Relaxed structures from a DFT study of interstitial O at the Ga core of the 90° Shockley partial in GaAs (F-43m)

They can include metastable forms and reference structures, such as a clean host or a free molecule. Learned potentials proposed many of the starting structures, and made any amorphous part.

The defect in the dipole's cell (As288Ga288O), relaxed in r2SCAN:
577
Lattice="19.6274 -19.6999 0.0151 21.968 19.6999 -0.0305 0 0 16.0337" pbc="T T T"
As 20.413 -16.826 0.032
Ga 22.7 -15.986 0.041
As 15.679 -13.535 0.019
As 22.611 -13.532 0.021
Ga 18 -12.713 0.021
Ga 24.893 -12.672 0.013
As 17.974 -10.254 0.007
As 10.988 -10.24 0.029
Ga 20.292 -9.435 0.005
Ga 29.509 -6.205 0.01
Ga 8.686 -5.952 0.03
As 29.566 -3.746 0.004
Ga 3.816 -2.857 0.046
Ga 1.075 0.414 0.043
As 35.438 2.827 0.011
As 7.57 2.958 0.049
Ga 37.751 3.708 0
As 30.603 6.117 0.033
As 23.593 6.179 -0.011
Ga 25.926 7.007 -0.001
Ga 32.941 6.97 0.006
As 19.014 9.412 -0.007
As 25.977 9.475 0
Ga 14.429 10.193 0.016
Ga 21.314 10.254 -0.01
Ga 28.309 10.328 0.016
As 21.282 12.711 -0.008
As 28.322 12.81 0.008
Ga 16.689 13.456 -0.012
Ga 23.586 13.545 -0.005
As 23.477 16 -0.006
Ga 18.849 16.794 -0.013
As 8.71 -3.443 0.053
As 3.404 -0.41 0.121
Ga 30.586 3.63 0.085
As 14.406 12.633 0.061
Ga 31.875 -3.02 0.212
Ga 7.714 0.522 0.396
As 32.427 -0.63 0.725
O 9.236 -0.204 1.042
Ga 10.793 0.528 1.575
As 34.718 -0.62 1.75
As 12.306 -3.623 1.916
As 28.796 -0.472 1.94
As 15.06 -0.406 1.918
Ga 24.338 0.433 1.917
As 10.881 2.957 1.941
Ga 13.176 3.709 1.946
As 16.97 -16.821 2.027
Ga 19.272 -15.987 2.038
As 19.165 -13.536 2.024
As 26.016 -13.475 2.02
Ga 14.474 -12.747 2.025
Ga 21.469 -12.712 2.025
As 14.474 -10.268 2.014
As 21.44 -10.258 2.008
As 28.301 -10.252 1.987
Ga 30.614 -9.517 1.992
Ga 9.822 -9.364 2.032
Ga 16.809 -9.44 2.014
Ga 23.741 -9.43 2.008
As 30.609 -7.088 1.999
As 16.856 -6.973 2.006
As 23.775 -6.978 1.996
As 9.844 -6.868 2.025
Ga 19.19 -6.157 1.998
Ga 26.079 -6.172 1.992
Ga 12.206 -6.086 1.963
As 19.323 -3.697 1.993
As 26.175 -3.714 1.985
As 5.058 -3.647 2.039
Ga 35.108 -3.04 2.008
Ga 21.656 -2.859 1.983
Ga 28.478 -2.93 2.004
Ga 14.7 -2.846 1.963
As 21.986 -0.411 1.962
Ga 17.4 0.398 1.952
Ga 39.258 0.425 1.99
As 17.688 2.848 1.969
As 4.186 2.892 2.045
As 24.639 2.881 1.973
Ga 34.152 3.579 2.015
Ga 20.001 3.689 1.974
Ga 27.01 3.682 1.99
Ga 6.438 3.793 2.028
As 20.118 6.144 1.986
As 34.101 6.079 2.001
As 13.249 6.153 1.972
As 27.092 6.153 1.997
Ga 15.548 6.94 1.985
Ga 8.683 7.017 1.954
Ga 22.43 6.988 1.99
Ga 29.439 6.963 2.041
As 15.571 9.384 2.011
As 22.475 9.445 1.996
As 29.471 9.453 2.019
Ga 17.861 10.218 1.997
Ga 24.792 10.282 2
As 17.829 12.67 2.002
As 24.773 12.741 1.999
Ga 20.114 13.514 1.997
Ga 27.091 13.598 2.003
As 20.001 15.969 1.991
Ga 22.281 16.814 1.996
As 21.939 19.271 2.017
Ga 32.894 -6.312 2.107
Ga 7.377 -2.678 2.067
As 31.706 2.778 2.137
As 32.858 -3.88 2.234
Ga 4.426 0.435 2.188
As 6.719 -0.318 2.419
Ga 31.037 0.401 2.45
As 11.675 -0.374 3.709
Ga 11.167 -2.771 3.93
As 38.065 -0.435 3.935
Ga 27.653 0.411 3.894
Ga 35.686 0.412 3.891
As 14.269 2.859 3.947
As 20.411 -16.824 4.05
As 15.675 -13.548 4.025
As 22.603 -13.535 4.039
Ga 17.998 -12.724 4.026
Ga 24.891 -12.704 4.04
As 17.977 -10.266 4.013
As 24.86 -10.262 4.017
As 10.985 -10.25 4.029
Ga 27.158 -9.474 3.997
Ga 13.316 -9.4 4.015
Ga 20.295 -9.444 4.012
As 20.339 -6.987 3.998
As 27.163 -7.041 3.997
As 13.346 -6.919 3.997
Ga 29.474 -6.336 4.002
Ga 22.65 -6.155 3.998
Ga 15.698 -6.119 4.006
Ga 8.674 -5.975 4.033
As 29.469 -3.92 3.991
As 36.235 -3.777 4.032
As 15.807 -3.652 4.008
As 22.773 -3.699 3.984
As 8.687 -3.463 4.045
Ga 3.785 -2.874 4.032
Ga 18.177 -2.857 3.992
Ga 25.085 -2.872 3.984
As 18.475 -0.409 3.994
As 25.357 -0.419 3.955
Ga 13.983 0.408 3.959
Ga 20.841 0.42 3.972
As 28.149 2.836 4.017
As 21.142 2.87 3.974
As 35.408 2.856 4.004
As 7.533 3.019 4.041
Ga 16.57 3.672 3.974
Ga 23.478 3.706 3.977
Ga 37.747 3.695 3.993
Ga 9.804 3.839 3.966
As 16.67 6.125 3.992
As 23.592 6.167 3.989
As 9.823 6.257 3.958
Ga 12.131 6.987 3.977
Ga 18.972 6.952 3.99
Ga 25.924 6.997 3.997
Ga 32.94 6.956 4.012
As 12.131 9.419 3.992
As 19.008 9.404 3.997
As 25.972 9.466 4.001
Ga 14.437 10.177 4.024
Ga 21.307 10.246 4
Ga 28.304 10.318 4.015
As 21.272 12.701 4.001
As 28.309 12.801 4.005
Ga 16.688 13.471 4.014
Ga 23.574 13.531 4
As 23.455 15.982 3.999
Ga 18.849 16.812 3.989
Ga 22.698 -15.982 4.064
As 3.316 -0.437 4.144
Ga 1.036 0.417 4.069
Ga 30.569 3.62 4.131
As 30.596 6.108 4.074
As 14.424 12.608 4.07
Ga 31.678 -3.046 4.237
Ga 7.969 0.617 4.363
As 31.163 -0.64 4.763
Ga 10.228 0.586 5.388
As 28.86 -0.62 5.752
As 34.777 -0.483 5.941
As 10.906 2.916 5.916
As 16.945 -16.831 6.036
Ga 19.257 -15.999 6.05
As 19.155 -13.546 6.037
Ga 14.51 -12.709 6.029
Ga 21.461 -12.722 6.043
As 21.434 -10.268 6.022
As 14.493 -10.245 6.013
As 28.304 -10.249 6.005
Ga 30.613 -9.498 6.016
Ga 9.819 -9.38 6.033
Ga 16.824 -9.432 6.013
Ga 23.734 -9.442 6.02
As 30.609 -7.064 6.028
As 16.87 -6.973 5.994
As 23.764 -6.993 6.005
As 9.829 -6.888 6.033
Ga 19.201 -6.156 5.997
Ga 26.067 -6.2 6.002
Ga 12.182 -6.058 6.009
As 26.138 -3.755 5.995
As 5 -3.689 6.034
As 19.336 -3.7 5.98
As 12.234 -3.573 6.007
Ga 28.436 -3.026 5.975
Ga 21.665 -2.861 5.986
Ga 35.082 -2.949 6.021
Ga 7.304 -2.791 6.048
Ga 14.646 -2.791 6.022
As 21.978 -0.413 5.968
Ga 17.312 0.41 6.011
Ga 24.3 0.443 5.969
Ga 39.213 0.412 5.968
As 17.691 2.855 5.98
As 24.616 2.888 5.99
Ga 13.199 3.704 5.96
Ga 20.008 3.685 5.979
Ga 26.973 3.706 5.992
Ga 34.229 3.693 6.045
As 20.119 6.144 5.993
As 13.246 6.152 5.975
As 27.076 6.167 6.009
As 34.152 6.157 6.017
Ga 15.547 6.945 6.001
Ga 8.693 7.016 5.981
Ga 22.431 6.978 5.994
Ga 29.42 6.983 6.049
As 15.573 9.388 6.026
As 22.47 9.435 6.002
As 29.459 9.46 6.026
Ga 17.867 10.212 6.003
Ga 24.786 10.263 6.005
As 17.84 12.658 6.007
As 24.755 12.721 6.005
Ga 20.117 13.523 6.004
Ga 27.071 13.558 6.007
As 20.003 15.98 5.998
Ga 22.286 16.821 6.007
As 21.922 19.276 6.037
As 26.031 -13.496 6.053
Ga 32.903 -6.299 6.084
As 14.914 -0.338 6.097
Ga 4.433 0.418 6.124
As 4.211 2.882 6.05
Ga 6.472 3.764 6.072
As 32.871 -3.864 6.169
As 6.713 -0.392 6.215
As 31.904 2.825 6.153
Ga 32.549 0.441 6.463
As 10.162 -0.398 7.679
Ga 10.823 -2.781 7.92
As 18.546 -0.427 7.949
As 25.519 -0.415 7.905
Ga 27.908 0.425 7.881
Ga 35.916 0.39 7.906
Ga 9.863 3.774 7.941
As 15.679 -13.541 8.037
As 22.618 -13.54 8.047
Ga 18 -12.718 8.039
Ga 24.901 -12.684 8.048
As 17.978 -10.261 8.02
As 10.983 -10.243 8.042
As 24.879 -10.238 8.027
Ga 13.32 -9.419 8.016
Ga 20.295 -9.438 8.022
Ga 27.179 -9.43 8.008
As 20.341 -6.981 8.004
As 27.204 -6.984 8.01
As 13.367 -6.948 7.986
Ga 29.51 -6.207 8.025
Ga 8.601 -6.107 8.046
Ga 15.716 -6.148 7.995
Ga 22.653 -6.149 8.006
As 36.23 -3.801 8.008
As 15.85 -3.692 7.97
As 22.784 -3.69 7.99
As 29.566 -3.748 8.02
Ga 18.207 -2.871 7.982
Ga 25.099 -2.858 7.992
As 38.206 -0.442 8.006
Ga 20.864 0.423 7.958
As 35.435 2.827 8.031
As 7.622 2.878 8.044
As 21.143 2.872 7.987
As 28.185 2.865 7.974
As 14.357 2.997 7.979
Ga 16.64 3.746 7.985
Ga 23.473 3.713 7.993
Ga 37.749 3.704 8.022
As 30.601 6.115 8.049
As 9.832 6.207 7.968
As 16.711 6.181 8.004
As 23.583 6.168 8.004
Ga 12.132 6.974 7.981
Ga 19.004 6.989 8
Ga 25.912 6.985 8.015
Ga 32.938 6.967 8.021
As 12.134 9.404 7.995
As 19.026 9.435 8.011
As 25.95 9.445 8.016
Ga 14.431 10.196 8.032
Ga 21.323 10.266 8.007
Ga 28.276 10.272 8.032
As 21.286 12.721 8.01
As 28.251 12.735 8.021
Ga 16.691 13.457 8.006
Ga 23.59 13.549 8.013
As 23.479 16.004 8.012
Ga 18.851 16.794 8.009
As 20.423 -16.827 8.056
Ga 22.715 -15.997 8.066
As 8.508 -3.653 8.058
Ga 3.817 -2.855 8.058
Ga 1.097 0.415 8.089
Ga 30.584 3.629 8.1
As 14.407 12.636 8.078
Ga 31.874 -3.022 8.229
As 3.444 -0.408 8.177
Ga 7.888 0.397 8.187
Ga 13.884 0.611 8.198
As 32.419 -0.631 8.742
Ga 11.66 0.611 9.291
As 34.706 -0.621 9.772
As 12.264 -3.568 9.861
As 22.016 -0.411 9.942
Ga 24.357 0.434 9.916
As 10.975 2.928 9.915
As 16.976 -16.82 10.046
As 19.168 -13.537 10.043
As 26.046 -13.52 10.035
Ga 14.472 -12.754 10.037
Ga 21.472 -12.716 10.044
As 14.476 -10.277 10.02
As 21.442 -10.26 10.026
As 28.304 -10.255 10.004
Ga 16.811 -9.451 10.02
Ga 30.615 -9.513 10.009
Ga 23.741 -9.427 10.026
As 30.609 -7.086 10.017
As 16.866 -6.988 10.001
As 23.775 -6.975 10.013
As 9.84 -6.885 10.043
Ga 19.197 -6.163 10.004
Ga 26.078 -6.167 10.01
Ga 12.195 -6.052 9.956
As 19.341 -3.705 9.985
As 26.173 -3.71 10.002
Ga 35.106 -3.039 10.026
Ga 21.67 -2.858 9.988
Ga 28.477 -2.93 10.02
Ga 14.709 -2.819 9.952
As 28.788 -0.47 9.956
As 15.243 -0.407 9.957
Ga 17.529 0.409 9.982
Ga 39.273 0.428 10.019
As 17.722 2.866 9.988
As 24.643 2.882 9.987
Ga 34.147 3.579 10.033
Ga 6.501 3.731 10.033
Ga 20.024 3.7 9.996
Ga 27.012 3.682 10.006
Ga 13.217 3.813 9.966
As 34.096 6.08 10.019
As 13.272 6.232 10.003
As 20.132 6.155 10.004
As 27.091 6.151 10.014
Ga 8.696 7.015 9.966
Ga 15.576 6.979 10.011
Ga 22.439 6.994 10.01
As 15.586 9.415 10.032
As 29.468 9.446 10.037
As 22.478 9.451 10.014
Ga 17.875 10.238 10.018
Ga 24.794 10.282 10.02
As 17.839 12.685 10.022
As 24.772 12.743 10.021
Ga 20.124 13.524 10.018
Ga 27.092 13.584 10.033
As 20.014 15.977 10.013
Ga 22.297 16.818 10.021
Ga 19.282 -15.989 10.057
Ga 9.824 -9.376 10.054
Ga 32.894 -6.311 10.125
As 5.041 -3.655 10.068
Ga 7.366 -2.776 10.117
As 4.239 2.87 10.056
Ga 29.438 6.958 10.06
As 21.962 19.274 10.055
Ga 4.673 0.425 10.164
As 31.702 2.778 10.155
As 32.856 -3.879 10.252
As 7.072 -0.328 10.361
Ga 31.029 0.402 10.468
As 11.8 -0.341 11.614
Ga 11.235 -2.737 11.925
As 38.063 -0.434 11.95
Ga 14.115 0.382 11.944
Ga 27.648 0.412 11.913
Ga 35.683 0.414 11.906
As 14.292 2.861 11.95
Ga 9.853 3.81 11.938
As 15.674 -13.547 12.04
As 22.615 -13.544 12.049
Ga 17.997 -12.722 12.04
Ga 24.902 -12.714 12.038
As 17.976 -10.265 12.027
As 24.864 -10.269 12.026
Ga 27.159 -9.473 12.012
Ga 13.319 -9.408 12.013
Ga 20.293 -9.441 12.026
As 20.337 -6.984 12.012
As 27.162 -7.04 12.014
As 13.357 -6.931 11.972
Ga 29.472 -6.336 12.021
Ga 15.714 -6.147 11.997
Ga 22.647 -6.149 12.013
As 29.465 -3.919 12.009
As 36.237 -3.773 12.05
As 15.847 -3.691 11.964
As 22.772 -3.693 12
Ga 18.214 -2.87 11.985
Ga 25.083 -2.867 12.002
As 18.634 -0.432 11.976
As 25.35 -0.413 11.973
Ga 20.947 0.423 11.977
As 28.148 2.837 12.036
As 21.166 2.878 11.995
As 35.408 2.858 12.02
Ga 16.585 3.678 11.987
Ga 23.494 3.715 11.996
Ga 37.748 3.696 12.008
As 16.686 6.133 12.011
As 9.841 6.238 11.958
As 23.602 6.175 12.009
Ga 12.135 7.011 12.004
Ga 18.985 6.961 12.007
Ga 25.932 7.004 12.016
Ga 32.939 6.956 12.033
As 12.13 9.438 12.017
As 19.019 9.414 12.016
As 25.98 9.474 12.021
Ga 14.441 10.186 12.045
Ga 21.317 10.256 12.02
Ga 28.311 10.325 12.034
As 21.285 12.712 12.021
As 28.325 12.809 12.031
Ga 16.691 13.476 12.033
Ga 23.59 13.543 12.026
As 23.481 15.998 12.026
Ga 18.852 16.814 12.006
As 20.436 -16.825 12.061
Ga 22.727 -15.996 12.071
As 10.986 -10.25 12.053
Ga 8.697 -5.977 12.06
As 8.733 -3.469 12.077
Ga 3.82 -2.865 12.076
As 3.476 -0.411 12.121
Ga 1.145 0.422 12.063
As 7.595 2.959 12.068
As 30.595 6.109 12.094
As 14.426 12.615 12.089
Ga 30.567 3.621 12.15
Ga 31.674 -3.045 12.255
Ga 8.168 0.587 12.502
As 31.157 -0.639 12.782
Ga 10.504 0.608 13.45
As 28.854 -0.62 13.771
As 15.213 -0.44 13.94
As 10.925 2.983 13.936
As 16.951 -16.827 14.047
As 19.156 -13.543 14.049
Ga 14.51 -12.705 14.044
Ga 21.463 -12.72 14.048
As 21.431 -10.265 14.035
As 28.307 -10.256 14.015
As 14.492 -10.241 14.024
Ga 30.611 -9.492 14.04
Ga 16.823 -9.431 14.029
Ga 23.732 -9.439 14.027
As 30.607 -7.06 14.048
As 16.868 -6.973 14.01
As 23.76 -6.99 14.02
Ga 19.199 -6.156 14.015
Ga 26.064 -6.199 14.019
Ga 12.22 -6.093 13.99
As 26.133 -3.752 14.015
As 19.338 -3.7 14
As 12.33 -3.632 13.959
Ga 28.431 -3.025 13.994
Ga 14.73 -2.865 13.983
Ga 21.668 -2.859 14.007
Ga 35.08 -2.948 14.036
As 34.773 -0.483 13.953
As 21.998 -0.41 14.011
Ga 17.514 0.403 13.964
Ga 24.314 0.446 14.002
Ga 39.236 0.417 13.961
As 17.711 2.857 13.99
As 24.623 2.893 14.012
Ga 13.218 3.721 13.952
Ga 20.022 3.695 13.999
Ga 26.978 3.712 14.013
As 13.259 6.164 13.992
As 20.13 6.15 14.011
As 27.082 6.175 14.028
As 34.153 6.157 14.035
Ga 8.699 7.007 13.979
Ga 15.556 6.952 14.016
Ga 22.441 6.988 14.014
As 15.578 9.393 14.045
As 22.481 9.445 14.021
As 29.468 9.473 14.046
Ga 17.871 10.215 14.021
Ga 24.799 10.279 14.027
As 17.843 12.661 14.024
As 24.778 12.739 14.028
Ga 20.12 13.526 14.021
Ga 27.1 13.585 14.037
As 20.009 15.984 14.014
Ga 22.292 16.824 14.023
As 21.955 19.281 14.007
Ga 19.263 -15.997 14.057
As 26.034 -13.491 14.054
Ga 9.826 -9.366 14.06
As 9.855 -6.87 14.059
Ga 32.902 -6.297 14.103
As 5.056 -3.66 14.073
Ga 7.383 -2.76 14.098
As 4.223 2.882 14.069
Ga 34.23 3.694 14.061
Ga 6.479 3.771 14.063
Ga 29.424 6.993 14.07
As 32.869 -3.862 14.186
Ga 4.524 0.423 14.16
As 31.904 2.827 14.17
As 6.835 -0.357 14.307
Ga 32.547 0.443 14.478
As 11.724 -0.299 15.531
Ga 11.174 -2.677 15.94
As 25.516 -0.415 15.941
Ga 14.043 0.419 15.861
Ga 27.906 0.425 15.906
Ga 35.923 0.39 15.909
As 24.875 -10.23 16.034
Ga 13.327 -9.42 16.035
Ga 27.18 -9.435 16.019
As 13.373 -6.953 16.005
As 20.334 -6.976 16.027
As 27.204 -6.987 16.024
Ga 15.721 -6.152 16.02
Ga 22.649 -6.15 16.026
As 36.229 -3.802 16.022
As 15.858 -3.697 16.004
As 22.776 -3.689 16.016
Ga 18.211 -2.876 16.007
Ga 25.093 -2.858 16.014
As 18.551 -0.43 16.002
As 38.216 -0.441 15.999
Ga 20.868 0.423 16.003
As 14.277 2.871 15.969
As 21.146 2.874 16.008
As 28.187 2.865 15.994
Ga 16.581 3.672 15.995
Ga 23.477 3.722 16.014
Ga 9.83 3.794 15.965
As 16.681 6.125 16.014
As 9.824 6.222 15.983
Ga 12.132 6.964 15.999
Ga 18.98 6.958 16.015
As 12.134 9.397 16.014
